Within r2SCAN, Pb4C3Ge (Amm2, orthorhombic) ((010) in-plane biaxial strain of -1%) is found to have a density of states within about 0.2 eV of the Fermi energy of 0.171 states/eV per atom, an E_strain of 1.961 meV atom⁻¹ and a direction-averaged in-plane stress σip (positive for tension) of -1.361 GPa.
Fe2PCl (P-4m2) was studied in PBE, where its density of states within about 0.2 eV of the Fermi energy equals 0.823 states/eV per atom, its Fermi velocity averaged over the Fermi surface equals 1.667 10⁵ m/s, its spin polarisation of the electronic states near the Fermi level equals -79.20 % and its maximum spin magnetic moment on a single atom equals 2.088 μ_B.
Within PBE, Ti3Co3GeSi2 (P-6, hexagonal) ([1-100] axis strained uniaxially by +1.2%) is found to have a density of states within about 0.2 eV of the Fermi energy of 0.777 states/eV per atom.
Zr2Ti2VN5 (R-3m, rhombohedral) ((0001) in-plane biaxial strain of +1.6%) was studied in LDA, where its density of states within about 0.2 eV of the Fermi energy equals 0.498 states/eV per atom.